Simulation summary

formula & symmetry & case & theory & result \\
\hline
Co6Pd & P-3m1 & +1.5% biaxial strain in the (0001) plane & DFT-PBEsol & lattice parameter along the a axis 2.557 angstrom; lattice parameter c 27.93 angstrom; density 9.663 g/cm³; mean nearest-neighbor separation 2.434 angstrom; minimum distance from Pd to its nearest neighbors 2.557 angstrom; longest Pd bond length in the first coordination shell 2.629 angstrom \\
CoMnCTe & Pmn2₁ & - & DFT-PBEsol & lattice parameter along the a axis 2.946 angstrom; length of lattice vector b 6.798 angstrom; lattice parameter c 5.428 angstrom; density 7.744 g/cm³; mean nearest-neighbor separation 2.072 angstrom \\